[r2SCAN meta-GGA] NiZn7 (space group Fm-3m): average QTAIM charge of Ni = -0.26 e, average QTAIM charge of Zn = 0.04 e
[r2SCAN meta-GGA] CaMgAgIn (space group F-43m): average QTAIM charge of Ca = 1.31 e, average QTAIM charge of Mg = 1.43 e, average QTAIM charge of Ag = -1.23 e, average QTAIM charge of In = -1.51 e
[r2SCAN meta-GGA] Ba2CaTeO6 (space group Fm-3m): average QTAIM charge of Ba = 1.60 e, average QTAIM charge of Ca = 1.59 e, average QTAIM charge of Te = 3.42 e, average QTAIM charge of O = -1.37 e
[r2SCAN+rVV10] Cs2TlHCl6 (space group I4mm): average QTAIM charge of Cs = 0.88 e, average QTAIM charge of Tl = 1.33 e, average QTAIM charge of H = 0.37 e, average QTAIM charge of Cl = -0.58 e
[r2SCAN+rVV10] Ba2CuAs2 (space group C2/m): average QTAIM charge of Ba = 1.27 e, average QTAIM charge of Cu = -0.07 e, average QTAIM charge of As = -1.23 e
[r2SCAN meta-GGA] Mg6Ga5Sn (space group Cmmm): average QTAIM charge of Mg = 1.51 e, average QTAIM charge of Ga = -1.48 e, average QTAIM charge of Sn = -1.69 e
[r2SCAN+rVV10] C11H12FIN4O3 (space group P1): average QTAIM charge of C = 0.59 e, average QTAIM charge of H = 0.23 e, average QTAIM charge of O = -1.15 e, average QTAIM charge of N = -1.31 e, average QTAIM charge of I = 0.23 e, average QTAIM charge of F = -0.69 e
[r2SCAN+rVV10] C17H18N2O2 (space group P-1): average QTAIM charge of C = 0.24 e, average QTAIM charge of H = 0.06 e, average QTAIM charge of O = -1.25 e, average QTAIM charge of N = -1.27 e